Formula  Symmetry  System  Theory  Result
tetragonal Cs₂K₂SSe  P4mm  -  LDA  formation energy from the elements -1.03 eV per atom
monoclinic Cd₄S₂SeTe  Cm  -  Stillinger-Weber (force field)  volume 27.7 Å^3/atom
tetragonal Ga₇PAs₆  I4̄m2  -  r²SCAN  direction-averaged hole mass mh (harmonic mean) 0.136 m_0
tetragonal B₇NP₆  I4̄m2  uniaxial strain ε = -3.6% along [001]  B3PW91  computed band gap Eg 1.58 eV